DFT results

BaGaSb (P3m1) | LDA | G_VRH: 23.50 GPa | Young's modulus E in the Hill approximation: 59.57 GPa | elastic tensor component C11: 78.33 GPa | elastic tensor component C12: 22.93 GPa | elastic tensor component C13: 32.64 GPa | elastic tensor component C33: 53.97 GPa
TiS (P63/mmc), -2.4% biaxial strain in the (10-10) plane | HSE06 | min. optical phonon freq. at Γ (imag. as negative): 267.2 cm⁻¹
Rb₃InH₆ (Fm-3m), on the lattice of Rb3RhH6 | DSH | computed band-gap energy: 4.75 eV
Ba2ZrPtO6 (Fm-3m) | PBEsol (remark: doubtful) | hole effective mass (harmonic mean over directions): 1.851 m_e
ZrSn₃S₆Se₂ (C2/m) | PET-OMat-S (machine-learned potential) | G_VRH: 22.13 GPa | Young's modulus E in the Hill approximation: 54.76 GPa | ν (Hill average): 0.237 | polycrystalline longitudinal sound velocity: 3.830 km s⁻¹ | aggregate shear-wave velocity VS: 2.248 km s⁻¹ | θD from elastic constants: 253.0 K
B₃N₂P (Imm2), -1.5% biaxial strain in the (100) plane | PET-MAD-S 1.6 (machine-learned potential) | energy relative to the unstrained structure: 7.467 meV per atom | mean in-plane normal stress in the tension-positive convention: -10.67 GPa
Hf₃GeSn₂ (P3m1), on the lattice of Pb3GeSn2 | PBEsol (remark: doubtful: a control may not isolate what it is meant to, or may not be quite as described; without LO-TO splitting) | highest Γ-point phonon frequency: 199 cm⁻¹
Ga₂AlBSb₄ (I-42m) | r2SCAN | density: 5.316 g/cc | average nearest-neighbor distance: 2.446 Å | lattice parameter along the a axis: 5.945 Å | length of lattice vector c: 11.74 Å | average distance from the Sb site to its first coordination shell: 2.321 Å